Task: estimate the DFT (PBEsol) result for orthorhombic AuCu4Mg3Zn (space group Fmm2, #42).
Answer: DOS within ~0.4 eV of E_F 0.293 states/eV per atom and energy of mixing ΔE_mix (reference states: AuCu4Zn4 and AuCu4Mg4, both in space group I4/mmm) -9.784 meV atom⁻¹

Task: estimate the DFT (r2SCAN) result for monoclinic Cd2Sn2BiSb3 (space group C2, #5).
Answer: volume per atom 35.7 Å³/atom

Q: What does MN12-SX give for monoclinic KAlSe2 (space group C2/c, #15)?
A: The median optical transition energy is 6.871 eV.

Task: estimate the PET-MAD-S 1.6 (machine-learned potential) result for the (001) face of tetragonal CdSe (space group P4_2/mnm, #136) (8.6 Å film).
Answer: specific surface energy 0.38 J/m2

Q: What does hybrid DFT (HSE06) give for a (110) film of SrLa2 (about 8 Å thick, with Ba for the outermost Sr)?
A: The DOS within ~0.2 eV of E_F is 1.156 states/eV per atom.

Task: estimate the hybrid DFT (HSE06) result for rhombohedral In3GaAl2N6 (space group R3, #146).
Answer: calculated max. energy gap near E_F 1.964 eV and calculated energy gap between occupied and unoccupied states 1.964 eV

Q: What does DFT (r2SCAN) give for a neutral S vacancy (site 2 of 3) in HfSn3S7Se (space group R3m) (24-atom cell)?
A: The mean outward displacement of first-shell atoms from the defect site is 0.061 Å and the largest displacement magnitude among host-lattice atoms is 0.502 Å.

Q: What does DFT (LDA) give for orthorhombic BaCoSi2 (space group Pmmn, #59)?
A: The DOS within ~0.2 eV of E_F is 0.545 states/eV per atom.

Q: What does DFT (r2SCAN) give for triclinic B2TeSeS2 (space group P-1, #2)?
A: The calculated VBM–CBM gap is 1.78 eV.

Task: estimate the hybrid DFT (HSE06) result for monoclinic LaYNi2O5 (space group Pm, #6).
Answer: Debye temperature from elastic constants 443.7 K

Task: estimate the r²SCAN+D3(BJ)-ATM result for a two-dimensional (2D) nanosheet of monoclinic ZrSn3Se8 (space group P2/m, #10) (1 layer).
Answer: conduction band minimum below the vacuum level 5.89 eV

Q: What does PBEsol+DMFT give for trigonal Mg3NbCo8 (space group P3m1, #156)?
A: The largest paramagnetic-state d-shell local moment at long times is 0.542 Bohr magnetons and the largest instantaneous d-shell magnetic moment is 1.794 Bohr magnetons.

Task: estimate the BEEF-vdW result for Hg substituting for Tl (site 1 of 2) in CsRbTl2I4 (space group P2/m) (1 in 8).
Answer: net spin magnetic moment per cell 1.002 Bohr magnetons and max. atomic spin moment m_s 0.313 Bohr magnetons

Q: What does DFT (r2SCAN) give for Fe substituting for Ni in LaNi2Ga (space group R-3m) (1 in 16)?
A: The DOS within ~0.4 eV of E_F is 0.710 states/eV per atom.

Task: estimate the DFT (PBEsol) result for V_Ru^0 (next to 1 C and 2 N) in monoclinic Mo2Ru2CN (space group Pm, #6) (36-atom cell) (remark: doubtful: it relaxed to a cell whose proportions differ from the given one's by over 8%).
Answer: DOS within ~0.4 eV of E_F 0.626 states/eV per atom

Q: What does hybrid DFT (HSE06) give for SrCaTi2F12 (space group R-3m)?
A: The calculated VBM–CBM gap is 6.71 eV.

Task: estimate the HSE06+D3(BJ) result for H_i^0 in monoclinic WMo3Se7Te (space group Pm, #6) (24-atom cell).
Answer: calculated max. energy gap near E_F 0.932 eV and calculated energy gap between occupied and unoccupied states 0.000 eV

Q: What does rev-vdW-DF2 give for monoclinic RhNi3Ge4 (space group Pm, #6)?
A: The DOS within ~0.4 eV of E_F is 0.336 states/eV per atom.

Task: estimate the r²SCAN+SOC result for V_Ta^0 (next to 4 Ru and 10 Ta) in orthorhombic Ta2Ru (space group Cmcm, #63) (36-atom cell, Ru-rich) (remark: doubtful: it includes the strain energy of another functional's geometry).
Answer: E_f 2.11 eV

Q: What does DFT (LDA) give for the (010) face of orthorhombic CaCuIn2 (space group Cmcm, #63) (16.0 Å film)?
A: The calculated VBM–CBM gap is 0.00 eV.

Task: estimate the DFT (PBEsol) result for V_O^0 (next to 6 Sc) in monoclinic Sc3ZrO (space group Cm, #8) (30-atom cell).
Answer: DOS within ~0.4 eV of E_F 1.121 states/eV per atom

Task: estimate the TM result for the (010) face of monoclinic Sr5SnSe6 (space group C2/m, #12) (19.6 Å film) (remark: doubtful: it includes the strain energy of another functional's geometry).
Answer: specific surface energy 0.80 J/m2

Q: What does hybrid DFT (HSE06) give for the (10-11) face of rhombohedral Mo6Cr7 (space group R-3m, #166) (12.3 Å film)?
A: The E_vac − E_F is 4.30 eV.

Task: estimate the DFT (r2SCAN) result for triclinic Ag5In2Sn2 (space group P-1, #2).
Answer: DOS within ~0.2 eV of E_F 0.258 states/eV per atom

Task: estimate the r²SCAN+D3(BJ) result for V substituting for Ti in K2HTiF7 (space group P21/m) (1 in 4) (remark: doubtful: it relaxed to a cell whose proportions differ from the given one's by over 8%).
Answer: substitution energy 2.74 eV

Q: What does SOGGA give for V_O^0 (site 2 of 4) in alpha-KLuW2O8 (24-atom cell, from the pure elements) (remark: doubtful: it includes the strain energy of another functional's geometry)?
A: The E_f is 5.88 eV.

Q: What does PET-MAD-S 1.6 (machine-learned potential) give for TaNb5S8 (space group Pm)?
A: The Voigt–Reuss–Hill shear modulus is 54.41 GPa, the Young's modulus (Voigt–Reuss–Hill average) is 135.1 GPa, the ω_max(Γ) of the simulation cell is 393.7 cm^-1, the energy of mixing ΔE_mix (reference states: Nb3S4 and Ta3S4, both in space group P63/m) is -1.066 meV atom⁻¹, the Poisson's ratio (Voigt–Reuss–Hill average) is 0.241 and the polycrystalline longitudinal sound velocity is 5.388 km s⁻¹.

Q: What does hybrid DFT (HSE06) give for monoclinic Ba2MnB2O6 (space group C2/m, #12) (remark: not the ground state)?
A: The calculated VBM–CBM gap is 4.64 eV.

Task: estimate the DFT (r2SCAN) result for the (11-20) surface of HfWSi2C4 (space group P3m1) (4.8 Å film).
Answer: E_vac − E_F 3.98 eV

Task: estimate the DFT (PBEsol) result for the (100) face of tetragonal Pt8In (space group I4/mmm, #139) (8.4 Å film).
Answer: calculated VBM–CBM gap 0.00 eV

Task: estimate the r²SCAN+D3(BJ) result for a two-dimensional (2D) nanosheet of monoclinic TaSnSSe3 (space group Pm, #6) (1 layer) (remark: doubtful).
Answer: E_vac − E_F 5.26 eV

Q: What does hybrid DFT (HSE06) give for a neutral Ge-on-Si antisite (next to 3 Ge and 1 Si) in Ge3Si5 (space group I-42m) (64-atom cell)?
A: The calculated max. energy gap near E_F is 1.105 eV and the calculated energy gap between occupied and unoccupied states is 1.105 eV.